Compound  Symmetry  Case  Functional  Remark  Largest atomic spin magnetic moment [μ_B]
Ta2Cr2O11  R-3m  H at the O position (site 3 of 3), 1 out of 22  r²SCAN  doubtful: differences from other cells or methods may come from unequal k-meshes, smearings or other settings  0.816